Calculated properties

CSi₅ (space group P3m1) was studied in HSE06 hybrid DFT (remark: doubtful: it includes the strain energy of another functional's geometry), where its formation enthalpy equals 0.3 eV/atom.
Ca₄Cl₃FAt₄ (space group I4̄2m) was studied in HSE06+D3, where its volume per atom equals 31 Å^3/atom.
β-TaNO (space group P21/c) (+2% biaxial strain in the (001) plane, other dimensions held) was studied in GGA-PBEsol, where its elastic strain energy equals 17.47 meV atom⁻¹ and its half-trace of the in-plane stress tensor (compression negative) equals 12.59 GPa.
Within HSE06 hybrid DFT, Y2Sc2Si2N (space group I4/mmm) is found to have a formation enthalpy of -1.2 eV/atom.
AlB₄N₅ (space group I4̄m2) (-2% strain applied along the [110] axis) was studied in HSE06 hybrid DFT, where its calculated smallest direct gap equals 5.136 eV.
LiInZrSe₃ (space group P2₁/m) was studied in r2SCAN+rVV10, where its harmonic average of the effective mass of holes over crystal directions equals 0.472 m0.
Mg₆LaZr (space group P4/mmm) was studied in DFT-LDA, where its volume per atom equals 23 Å^3/atom.
GaAl₃P₂Sb₂ (space group R3m) (shear strain of +2.4% between the [112̄0] and [11̄00] directions) was studied in GAM (remark: without LO-TO splitting), where its maximum zone-center phonon frequency (no LO-TO splitting) equals 421 cm⁻¹.
Within r2SCAN meta-GGA, SnZr₃CGe₃ (space group P3m1) (remark: without LO-TO splitting) is found to have a maximum zone-center phonon frequency (no LO-TO splitting) of 656 cm⁻¹.
Within SevenNet-0 (machine-learned potential), SrZnO₂ (space group R3̄m) (remark: without LO-TO splitting) is found to have a maximum zone-center phonon frequency (no LO-TO splitting) of 700 cm⁻¹.
HfNbC (space group Pmn2₁) was studied in GGA-PBEsol, where its formation enthalpy equals -0.6 eV/atom.
Within GGA-PBEsol, LiO (space group C2/m) is found to have a shortest Li nearest-neighbour distance of 1.955 angstrom and a maximum distance from Li to its first-shell neighbors of 2.049 angstrom.
Within HSE06 hybrid DFT, beta-MoB (space group Cmcm) (+2.4% biaxial strain in the (100) plane) is found to have an electronic density of states near the Fermi level (within about 0.2 eV) of 0.356 states/eV per atom, an average v_F of 7.200 10⁵ m/s, an elastic strain energy of 23.75 meV atom⁻¹ and a half-trace of the in-plane stress tensor (compression negative) of 15.07 GPa.
Within PET-OMat-S (machine-learned potential), Rb2CdGeSe4 (space group I-42m) is found to have a formation enthalpy of -0.8 eV/atom.
InGaAlAs₃ (space group C222₁) was studied in HSE06 hybrid DFT, where its electron effective mass equals 0.07 m0.
Within r2SCAN meta-GGA, Be₂Zn₃Se₄Te (space group R3m) is found to have an electron effective mass of 0.17 m0.
Within r2SCANh, ordered Ga₀.₆₂₅In₀.₃₇₅P (space group P3m1) is found to have a calculated smallest direct gap of 1.581 eV.
YPdP (space group P6₃/mmc) was studied in HSE06 hybrid DFT, where its formation enthalpy equals -1.5 eV/atom.
Within CHGNet 0.3.0 (machine-learned potential), Pb₂TiNbO₆ (space group P4/mmm) is found to have a volume per atom of 13 Å^3/atom.
Within DFT-LDA, Cu₃AsTe₄ (space group P4̄3m) (at 0.5 GPa) (remark: without LO-TO splitting) is found to have a maximum zone-center phonon frequency (no LO-TO splitting) of 213 cm⁻¹.
Within r2SCAN meta-GGA, MgWS₄ (space group P2/c) (-1.5% (100) biaxial strain) is found to have a volume per atom of 20 Å^3/atom.
Cd₂Zn₅Te₇ (space group R3m) was studied in MACE-MPA-0 (machine-learned potential), where its formation enthalpy equals -0.5 eV/atom.
Within PET-OMat-S (machine-learned potential), CrMn2Ni (space group Fm-3m) (+3.6% biaxial strain in the (001) plane) (remark: without LO-TO splitting) is found to have a maximum zone-center phonon frequency (no LO-TO splitting) of 247 cm⁻¹.
Within GFN1-xTB (tight binding), Be₄Se₃O (space group P4̄3m) (+1% strain applied along the [110] axis) is found to have a volume per atom of 15 Å^3/atom.